O vacancy with 2 N in place of 2 O beside it near the interface of amorphous HfO2 on monolayer WS2, 1.1 Å into the amorphous HfO2 from interface 1 by TASK (remark: one site in one model; one charge is only metastable; involves a charge at which two N have bonded as N2 or its anion; a nearby site is lower; a lower state of another sort isn't counted; the defect moves or rebonds away from this site; includes a wider rearrangement of the stack; the same calculation in HSE06 missed its lab check) -> (+4/+3) charge transition level above the VBM of monolayer WS2 1.85 eV